Calculated properties

hybrid DFT (HSE06) run on indium gallium zinc oxide [#10], hafnium substitutional on indium adjacent to a zinc monovacancy, Ga and Zn ordered in rows, charge 0, spin 1/2, on the In site with 6 O at a mean 2.19 Å, about C1 symmetry, nucleus: Ga with 5 O at 1.87 to 2.18 Å, 1.89 Å from the atom with the most spin (remark: this charge is never the stable one; the isotropic part lacks core polarization) finished: principal ⁶⁹Ga hyperfine value (smallest in size) = -96.2 MHz, principal ⁶⁹Ga hyperfine value (middle in size) = -97.9 MHz, principal ⁶⁹Ga hyperfine value (largest in size) = -100 MHz
hybrid DFT (HSE06) run on wurtzite gallium mononitride [#186], lithium substitutional on gallium, charge +1, spin 3/2, about Cs symmetry, nucleus: Ga with 4 N at 1.92 to 1.95 Å, 1.95 Å from the atom with the most spin, mean of 4 alike (remark: a lower, rearranged state exists; the ground state is unsure; the isotropic part lacks core polarization) finished: principal ⁶⁹Ga hyperfine value (smallest in size) = -34.4 MHz, principal ⁶⁹Ga hyperfine value (middle in size) = -36.3 MHz, principal ⁶⁹Ga hyperfine value (largest in size) = -36.8 MHz